DFT results

Hf2Cu2Ga (P4/mbm, tetragonal) | HISS | theoretical E_gap 0.00 eV
CaRu2GeAs (100) surface (I4mm, tetragonal), 8.4 Å thick film | vdW-DF3-opt2 (remark: doubtful: it includes the strain energy of another functional's geometry) | specific surface energy 1.80 J/m^2
Ti2NbCN2 (I4/mmm), neutral C vacancy, 30-atom cell, from the pure elements | PBEsol | defect formation energy 0.44 eV
BaV2F12 (P1), sheet, 1 layer | HISS | theoretical direct gap E_g,dir 5.830 eV
SrYAuSe3 (010) surface (P2_1/m, monoclinic), 6.1 Å thick film | optB88-vdW (remark: doubtful: it includes the strain energy of another functional's geometry) | specific surface energy 0.93 J/m^2
Y6GaSb2 (P-62m, hexagonal) | SG4 | average DOS within approximately ±0.2 eV of the Fermi level 1.645 states/eV per atom
Ca2MgIn6, film with its surfaces parallel to the (10-10) planes, roughly 11 angstroms thick, using the ordered phase's crystallographic axes, outermost indium atoms replaced by gallium | HSE06 | E_vac − E_F 3.42 eV
Sc3AsS2 (C2/m, monoclinic), point defect Ge(As), 1 out of 5 | r2SCAN | ΔE_sub 1.11 eV
Rb2OsO4 (I-42m) | PBEsol | average volume per atom 24.5 Å3/atom
LiLuSeS (P1, triclinic) | r2SCAN | ΔE_f -2.01 eV/atom
ScPdSi, film with its surfaces parallel to the (11-20) planes, ≈11-Å-thick layer, indices in the ordered crystal's lattice basis | r2SCAN | E_vac − E_F 4.20 eV
FeCo10Ni (Pmm2, orthorhombic) | PBEsol | net magnetization 1.56 Bohr magnetons per atom
Hf2TiVN4 (11-20) surface (R-3m, rhombohedral), 7.7 Å thick film | PBEsol | average DOS within approximately ±0.2 eV of the Fermi level 0.549 states/eV per atom | spin polarization near the Fermi level 4.42 % | maximum spin magnetic moment on a single atom 0.503 μB
ScZrBi, (001) film, about 8 Å thick (on the ordered crystal's own axes), with Li for the outermost Sc | HSE06 | E_vac − E_F 3.92 eV
La4SeS3 (Pm-3m) | PET-OMat-S (machine-learned potential) | Hill-averaged shear modulus G_H 30.07 GPa | isotropic Young's modulus in the Voigt–Reuss–Hill (VRH) scheme 80.00 GPa | highest Γ-point phonon frequency of the simulation cell 234.3 1/cm | ΔH_mix relative to LaS (Fm-3m) and LaSe (Fm-3m) 15.11 meV/atom | isotropic Poisson ratio (VRH) 0.330 | polycrystalline longitudinal sound velocity 4.523 km/s
SbTe (P-3m1, trigonal), point defect Be(Sb) (site 2 of 3), 1 out of 18 | MACE-MPA-0 (machine-learned potential) (remark: doubtful: it includes the strain energy of another functional's geometry) | ΔE_sub 0.56 eV